First-principles data

* Zr2PtNiGe4 (Pm, monoclinic), neutral Ni_Ge (next to 3 Ge, 2 Ni, 1 Pt and 3 Zr), pure-element reservoirs, 32-atom supercell: MACE-MPA-0 (machine-learned potential) (remark: doubtful: it relaxed to a cell whose proportions differ from the given one's by over 8%) formation energy 0.99 eV
* Pd3Ni3Ge2Si (P31m, trigonal), neutral Ge_Ni, pure-element reservoirs, 27-atom supercell: HSE06 (remark: doubtful: it includes the strain energy of another functional's geometry) formation energy 2.59 eV
* Hf4ZrSe10 (C2/m), neutral Hf vacancy (site 2 of 2), 45-atom cell, from the pure elements: LDA (remark: doubtful: it includes the strain energy of another functional's geometry) formation energy 6.83 eV
* Zn5Se4Te (Imm2), neutral Zn interstitial, 30-atom cell, from the pure elements: r2SCAN+SOC (remark: doubtful: it includes the strain energy of another functional's geometry) formation energy 2.83 eV
* W7Mo (R-3m), neutral Mo-on-W antisite (site 1 of 3), 32-atom cell, W-rich: HSE06 (remark: doubtful: it includes the strain energy of another functional's geometry) formation energy -0.02 eV
* LaNbO4 (P2_1, monoclinic), neutral Vac_La, pure-element reservoirs, 24-atom supercell: MACE-MPA-0 (machine-learned potential) formation energy 11.76 eV
* Pt3PdSe8, neutral Vac_Se (next to 1 Pd and 2 Pt) in a sheet, pure-element reservoirs, 48-atom supercell: MS1 (remark: doubtful: it includes the strain energy of another functional's geometry) formation energy 1.84 eV
* Sr4Zn2AlSi5 (P-6m2, hexagonal), neutral Vac_Si (site 2 of 4), pure-element reservoirs, 36-atom supercell: PBEsol formation energy 0.14 eV
* LuScTa2O8 (P2), neutral O vacancy (next to 1 Lu, 1 Sc and 1 Ta), 24-atom cell, from the pure elements: PBEsol formation energy 6.89 eV
* K4Ag2SbBi (Amm2, orthorhombic), neutral Vac_Bi, pure-element reservoirs, 32-atom supercell: PBEsol (remark: doubtful) formation energy 2.45 eV
* Fe2PtAl3 (P4/mmm, tetragonal), neutral Vac_Al (14-fold site), pure-element reservoirs, 24-atom supercell: PET-OMat-S (machine-learned potential) formation energy 3.59 eV
* PtPd12Bi3 (P4/mmm, tetragonal), neutral Pt_Pd (site 3 of 5), pure-element reservoirs, 32-atom supercell: optB88-vdW (remark: doubtful: it includes the strain energy of another functional's geometry) formation energy 0.42 eV